Relaxed structures from a DFT study of CCHCHCCO adsorbed on Pt(111)

They can include metastable forms and reference structures, such as a clean host or a free molecule. Learned potentials proposed many of the starting structures, and made any amorphous part.

A slab (C5H2OPt76), relaxed in rev-vdW-DF2 with the first 38 atoms held:
84
Lattice="12.1874 0 0 -6.0937 10.5546 0 0 0 25" pbc="T T F"
Pt 0 0 6
Pt 4.811 0.555 6
Pt 9.622 1.111 6
Pt 2.245 1.667 6
Pt 7.056 2.222 6
Pt -0.321 2.777 6
Pt 4.49 3.333 6
Pt 9.301 3.889 6
Pt 1.924 4.444 6
Pt 6.735 5 6
Pt -0.641 5.555 6
Pt 4.169 6.111 6
Pt -3.207 6.666 6
Pt 1.604 7.222 6
Pt 6.414 7.777 6
Pt -0.962 8.333 6
Pt 3.849 8.888 6
Pt -3.528 9.444 6
Pt 1.283 9.999 6
Pt 3.207 0.37 8.283
Pt 8.018 0.926 8.283
Pt 0.641 1.481 8.283
Pt 5.452 2.037 8.283
Pt 10.263 2.592 8.283
Pt 2.886 3.148 8.283
Pt 7.697 3.703 8.283
Pt 0.321 4.259 8.283
Pt 5.132 4.814 8.283
Pt -2.245 5.37 8.283
Pt 2.566 5.925 8.283
Pt 7.377 6.481 8.283
Pt 0 7.036 8.283
Pt 4.811 7.592 8.283
Pt -2.566 8.147 8.283
Pt 2.245 8.703 8.283
Pt -5.132 9.258 8.283
Pt -0.321 9.814 8.283
Pt 4.49 10.369 8.283
Pt 11.221 1.304 10.535
Pt -1.27 4.064 10.53
Pt 8.349 5.195 10.529
Pt 0.973 5.735 10.521
Pt 5.779 6.303 10.531
Pt -1.592 6.862 10.534
Pt 3.205 7.417 10.529
Pt 0.636 8.534 10.533
Pt 5.452 9.087 10.531
Pt 2.869 10.201 10.535
Pt 1.62 0.186 10.573
Pt 6.376 0.759 10.608
Pt 3.851 1.861 10.581
Pt 8.631 2.409 10.565
Pt 1.314 2.931 10.598
Pt 6.101 3.517 10.563
Pt 3.539 4.627 10.551
Pt -4.151 7.989 10.551
Pt -1.923 9.658 10.596
Pt 12.167 0.028 12.821
Pt 9.651 1.137 12.838
Pt -0.306 2.807 12.849
Pt 9.351 3.927 12.829
Pt 1.911 4.519 12.847
Pt 6.778 5.079 12.819
Pt -0.619 5.568 12.823
Pt 4.163 6.199 12.834
Pt -3.179 6.666 12.829
Pt 1.605 7.251 12.829
Pt 6.39 7.803 12.822
Pt -0.939 8.324 12.827
Pt 3.848 8.929 12.826
Pt 1.307 9.999 12.828
Pt 4.474 3.512 12.883
Pt -3.584 9.352 12.949
Pt 4.79 0.55 12.995
Pt 2.222 1.728 12.977
Pt 7.2 2.285 12.981
C 5.543 2.162 13.997
C 3.362 0.817 14.514
C -3.433 10.114 14.809
C 4.962 2.433 15.286
C 3.823 1.707 15.558
O -3.826 9.631 15.834
H 5.406 3.159 15.97
H 3.278 1.772 16.503

A slab (C5H2OPt76), relaxed in rev-vdW-DF2 with the first 38 atoms held:
84
Lattice="12.1874 0 0 -6.0937 10.5546 0 0 0 25" pbc="T T F"
Pt 0 0 6
Pt 4.811 0.555 6
Pt 9.622 1.111 6
Pt 2.245 1.667 6
Pt 7.056 2.222 6
Pt -0.321 2.777 6
Pt 4.49 3.333 6
Pt 9.301 3.889 6
Pt 1.924 4.444 6
Pt 6.735 5 6
Pt -0.641 5.555 6
Pt 4.169 6.111 6
Pt -3.207 6.666 6
Pt 1.604 7.222 6
Pt 6.414 7.777 6
Pt -0.962 8.333 6
Pt 3.849 8.888 6
Pt -3.528 9.444 6
Pt 1.283 9.999 6
Pt 3.207 0.37 8.283
Pt 8.018 0.926 8.283
Pt 0.641 1.481 8.283
Pt 5.452 2.037 8.283
Pt 10.263 2.592 8.283
Pt 2.886 3.148 8.283
Pt 7.697 3.703 8.283
Pt 0.321 4.259 8.283
Pt 5.132 4.814 8.283
Pt -2.245 5.37 8.283
Pt 2.566 5.925 8.283
Pt 7.377 6.481 8.283
Pt 0 7.036 8.283
Pt 4.811 7.592 8.283
Pt -2.566 8.147 8.283
Pt 2.245 8.703 8.283
Pt -5.132 9.258 8.283
Pt -0.321 9.814 8.283
Pt 4.49 10.369 8.283
Pt 1.617 0.178 10.53
Pt 3.873 1.845 10.533
Pt 1.278 2.951 10.52
Pt 3.539 4.611 10.532
Pt 0.954 5.731 10.53
Pt -1.592 6.852 10.536
Pt 3.217 7.389 10.527
Pt -4.158 7.952 10.532
Pt 5.459 9.06 10.528
Pt -1.898 9.634 10.538
Pt 6.459 0.762 10.607
Pt 11.222 1.281 10.552
Pt 8.672 2.4 10.582
Pt 6.125 3.501 10.595
Pt -1.32 4.06 10.598
Pt 8.338 5.168 10.574
Pt 5.791 6.263 10.551
Pt 0.663 8.54 10.567
Pt 2.886 10.175 10.564
Pt 4.809 0.544 12.824
Pt 2.276 1.657 12.822
Pt -0.248 2.752 12.844
Pt 4.476 3.326 12.831
Pt 1.934 4.423 12.82
Pt -0.62 5.537 12.843
Pt 4.165 6.095 12.835
Pt -3.174 6.682 12.822
Pt 1.624 7.164 12.825
Pt 6.445 7.797 12.831
Pt -0.948 8.306 12.835
Pt 3.902 8.819 12.823
Pt -3.494 9.432 12.825
Pt -6.017 10.521 12.838
Pt 9.783 1.043 12.885
Pt 6.688 5.107 12.948
Pt 7.066 2.257 12.997
Pt 9.373 3.889 12.978
Pt 1.274 9.849 12.987
C 8.078 0.797 14.004
C 8.011 3.36 14.515
C 7.281 4.603 14.808
C 8.594 1.165 15.295
C 8.539 2.515 15.564
O 7.073 5.189 15.833
H 8.993 0.419 15.985
H 8.86 2.955 16.512

A slab (C5H2OPt76), relaxed in rev-vdW-DF2 with the first 38 atoms held:
84
Lattice="12.1874 0 0 -6.0937 10.5546 0 0 0 25" pbc="T T F"
Pt 0 0 6
Pt 4.811 0.555 6
Pt 9.622 1.111 6
Pt 2.245 1.667 6
Pt 7.056 2.222 6
Pt -0.321 2.777 6
Pt 4.49 3.333 6
Pt 9.301 3.889 6
Pt 1.924 4.444 6
Pt 6.735 5 6
Pt -0.641 5.555 6
Pt 4.169 6.111 6
Pt -3.207 6.666 6
Pt 1.604 7.222 6
Pt 6.414 7.777 6
Pt -0.962 8.333 6
Pt 3.849 8.888 6
Pt -3.528 9.444 6
Pt 1.283 9.999 6
Pt 3.207 0.37 8.283
Pt 8.018 0.926 8.283
Pt 0.641 1.481 8.283
Pt 5.452 2.037 8.283
Pt 10.263 2.592 8.283
Pt 2.886 3.148 8.283
Pt 7.697 3.703 8.283
Pt 0.321 4.259 8.283
Pt 5.132 4.814 8.283
Pt -2.245 5.37 8.283
Pt 2.566 5.925 8.283
Pt 7.377 6.481 8.283
Pt 0 7.036 8.283
Pt 4.811 7.592 8.283
Pt -2.566 8.147 8.283
Pt 2.245 8.703 8.283
Pt -5.132 9.258 8.283
Pt -0.321 9.814 8.283
Pt 4.49 10.369 8.283
Pt 1.612 0.203 10.537
Pt 11.212 1.309 10.533
Pt 1.298 2.967 10.534
Pt -1.287 4.076 10.523
Pt 0.988 5.733 10.534
Pt -1.593 6.857 10.519
Pt -4.161 7.975 10.533
Pt 0.665 8.514 10.531
Pt 5.454 9.081 10.531
Pt -1.907 9.656 10.547
Pt 2.891 10.185 10.532
Pt 6.413 0.747 10.575
Pt 3.878 1.867 10.597
Pt 8.618 2.411 10.598
Pt 6.102 3.523 10.583
Pt 3.57 4.607 10.605
Pt 8.332 5.191 10.553
Pt 5.771 6.297 10.562
Pt 3.234 7.379 10.569
Pt 0.001 0.038 12.825
Pt 9.641 1.142 12.844
Pt 2.23 1.678 12.83
Pt -0.308 2.8 12.822
Pt 9.366 3.92 12.846
Pt 1.913 4.455 12.825
Pt -0.615 5.575 12.822
Pt -3.144 6.713 12.829
Pt 1.607 7.245 12.84
Pt 6.448 7.866 12.821
Pt -0.933 8.318 12.813
Pt 3.863 8.95 12.84
Pt -3.521 9.463 12.83
Pt 1.324 9.996 12.829
Pt 4.8 0.443 12.949
Pt 6.873 5.107 12.885
Pt 7.122 2.241 12.981
Pt 4.506 3.309 12.997
Pt 4.125 6.254 12.981
C 5.161 4.96 14.005
C 5.675 2.448 14.518
C 5.241 1.075 14.811
C 5.745 4.719 15.297
C 5.998 3.392 15.567
O 5.153 0.459 15.837
H 5.963 5.538 15.986
H 6.411 3.038 16.515

A slab (C5H2OPt76), relaxed in rev-vdW-DF2 with the first 38 atoms held:
84
Lattice="12.1874 0 0 -6.0937 10.5546 0 0 0 25" pbc="T T F"
Pt 0 0 6
Pt 4.811 0.555 6
Pt 9.622 1.111 6
Pt 2.245 1.667 6
Pt 7.056 2.222 6
Pt -0.321 2.777 6
Pt 4.49 3.333 6
Pt 9.301 3.889 6
Pt 1.924 4.444 6
Pt 6.735 5 6
Pt -0.641 5.555 6
Pt 4.169 6.111 6
Pt -3.207 6.666 6
Pt 1.604 7.222 6
Pt 6.414 7.777 6
Pt -0.962 8.333 6
Pt 3.849 8.888 6
Pt -3.528 9.444 6
Pt 1.283 9.999 6
Pt 3.207 0.37 8.283
Pt 8.018 0.926 8.283
Pt 0.641 1.481 8.283
Pt 5.452 2.037 8.283
Pt 10.263 2.592 8.283
Pt 2.886 3.148 8.283
Pt 7.697 3.703 8.283
Pt 0.321 4.259 8.283
Pt 5.132 4.814 8.283
Pt -2.245 5.37 8.283
Pt 2.566 5.925 8.283
Pt 7.377 6.481 8.283
Pt 0 7.036 8.283
Pt 4.811 7.592 8.283
Pt -2.566 8.147 8.283
Pt 2.245 8.703 8.283
Pt -5.132 9.258 8.283
Pt -0.321 9.814 8.283
Pt 4.49 10.369 8.283
Pt 1.598 0.177 10.529
Pt 11.206 1.292 10.524
Pt 3.845 1.847 10.55
Pt 1.279 2.959 10.536
Pt -1.29 4.075 10.522
Pt 3.534 4.632 10.546
Pt 0.972 5.746 10.527
Pt -1.589 6.872 10.523
Pt -4.157 7.97 10.537
Pt 5.447 9.061 10.533
Pt 6.425 0.738 10.593
Pt 8.622 2.405 10.602
Pt 6.1 3.526 10.566
Pt 8.333 5.196 10.554
Pt 5.772 6.287 10.568
Pt 3.243 7.365 10.596
Pt 0.681 8.527 10.566
Pt -1.898 9.668 10.584
Pt 2.881 10.162 10.57
Pt 9.678 1.099 12.84
Pt 2.148 1.62 12.839
Pt -0.332 2.775 12.83
Pt 4.34 3.194 12.772
Pt 9.383 3.93 12.835
Pt 1.871 4.437 12.824
Pt -0.609 5.569 12.821
Pt -3.139 6.701 12.832
Pt 6.457 7.827 12.825
Pt -0.924 8.317 12.828
Pt -3.515 9.441 12.838
Pt 6.082 10.542 12.829
Pt 7.165 2.29 12.931
Pt 6.865 5.078 12.907
Pt 1.636 7.185 12.86
Pt 3.887 8.87 12.863
Pt 4.793 0.508 12.976
Pt 4.176 6.118 13.045
Pt 1.358 9.922 12.996
C 5.253 4.704 13.969
C 6.032 1.193 14.428
C 6.925 0.078 14.821
C 5.048 3.527 14.759
C 6.173 2.532 14.91
H 4.245 3.489 15.507
H 6.922 2.729 15.688
O 1.174 10.219 15.89

A slab (C5H2OPt76), relaxed in rev-vdW-DF2 with the first 38 atoms held:
84
Lattice="12.1874 0 0 -6.0937 10.5546 0 0 0 25" pbc="T T F"
Pt 0 0 6
Pt 4.811 0.555 6
Pt 9.622 1.111 6
Pt 2.245 1.667 6
Pt 7.056 2.222 6
Pt -0.321 2.777 6
Pt 4.49 3.333 6
Pt 9.301 3.889 6
Pt 1.924 4.444 6
Pt 6.735 5 6
Pt -0.641 5.555 6
Pt 4.169 6.111 6
Pt -3.207 6.666 6
Pt 1.604 7.222 6
Pt 6.414 7.777 6
Pt -0.962 8.333 6
Pt 3.849 8.888 6
Pt -3.528 9.444 6
Pt 1.283 9.999 6
Pt 3.207 0.37 8.283
Pt 8.018 0.926 8.283
Pt 0.641 1.481 8.283
Pt 5.452 2.037 8.283
Pt 10.263 2.592 8.283
Pt 2.886 3.148 8.283
Pt 7.697 3.703 8.283
Pt 0.321 4.259 8.283
Pt 5.132 4.814 8.283
Pt -2.245 5.37 8.283
Pt 2.566 5.925 8.283
Pt 7.377 6.481 8.283
Pt 0 7.036 8.283
Pt 4.811 7.592 8.283
Pt -2.566 8.147 8.283
Pt 2.245 8.703 8.283
Pt -5.132 9.258 8.283
Pt -0.321 9.814 8.283
Pt 4.49 10.369 8.283
Pt 6.399 0.741 10.53
Pt 8.664 2.402 10.537
Pt 6.085 3.512 10.528
Pt 8.359 5.175 10.535
Pt 5.782 6.288 10.524
Pt -1.594 6.839 10.531
Pt 3.208 7.404 10.535
Pt 0.632 8.518 10.53
Pt 5.455 9.069 10.534
Pt 2.888 10.187 10.537
Pt 1.612 0.183 10.571
Pt 11.243 1.299 10.585
Pt 3.806 1.846 10.597
Pt 1.287 2.963 10.581
Pt -1.262 4.042 10.578
Pt 3.517 4.625 10.558
Pt 0.97 5.728 10.555
Pt -4.154 7.968 10.561
Pt -1.943 9.624 10.565
Pt 4.853 0.567 12.83
Pt 9.59 1.114 12.844
Pt 7.065 2.229 12.831
Pt 4.536 3.355 12.828
Pt 9.312 3.876 12.845
Pt 6.769 4.993 12.822
Pt -0.654 5.593 12.834
Pt 4.203 6.129 12.828
Pt -3.194 6.635 12.844
Pt 1.598 7.276 12.827
Pt 6.415 7.722 12.82
Pt -0.945 8.336 12.843
Pt 3.819 8.881 12.834
Pt 1.28 10.009 12.831
Pt 1.969 4.585 12.936
Pt 6.012 10.483 12.854
Pt 2.262 1.731 13.01
Pt -0.326 2.828 12.982
Pt -3.473 9.358 12.982
C 1.581 0.079 14.021
C 1.087 2.587 14.533
C 1.543 3.959 14.81
C 1.043 0.326 15.336
C 0.789 1.649 15.598
O 1.652 4.577 15.833
H -5.252 10.062 16.029
H 0.392 2.011 16.549
